Calculated properties

With DFT-r2SCAN, we obtain for TaK2H7 in No. 15 a formation energy from the elements of -0.32 eV/atom.

With r²SCAN+U, we obtain for TlHgPuBr6 in P-31c a formation energy from the elements of -1.26 eV/atom.

Calculations on Cs2SrN12 in No. 63 with DFT-r2SCAN yield a formation energy from the elements of -0.21 eV/atom.

With DFT-r2SCAN, we obtain for MgTl2O4 in No. 74 a formation energy from the elements of -1.38 eV/atom.

With DFT-r2SCAN, we obtain for Zn4CuSr2Si3 in No. 115 a formation energy from the elements of -0.31 eV/atom.

Calculations on MgGe4V2O12 in No. 1 with r²SCAN+U yield a formation energy from the elements of -2.17 eV/atom.

With r²SCAN+U, we obtain for Mn4SrF12 in No. 229 a formation energy from the elements of -3.09 eV/atom.

With DFT-r2SCAN, we obtain for ordered LaIr2Sb0.5As1.5 in No. 115 a formation energy from the elements of -0.80 eV/atom.

Calculations on Fe5VHf4 in No. 123 with DFT-r2SCAN yield a formation energy from the elements of -0.09 eV/atom.

Calculations on Ir2Nb2Ca in No. 139 with DFT-r2SCAN yield a formation energy from the elements of -0.55 eV/atom.

With r²SCAN+rVV10, we obtain for InHgAgBr4 in No. 12 a formation energy from the elements of -0.64 eV/atom.

With DFT-r2SCAN, we obtain for TiRhPdPt in Pmmm a formation energy from the elements of -0.77 eV/atom.

With r²SCAN+U, we obtain for Fe2AgBa3O9 in No. 164 a formation energy from the elements of -1.88 eV/atom.

With DFT-r2SCAN, we obtain for SnRh4Sr2Sb3 in No. 115 a formation energy from the elements of -0.77 eV/atom.

With DFT-r2SCAN, we obtain for Ba5Ni2 in C2/c a formation energy from the elements of 0.11 eV/atom.

Calculations on Au4AgY in No. 191 with DFT-r2SCAN yield a formation energy from the elements of -0.46 eV/atom.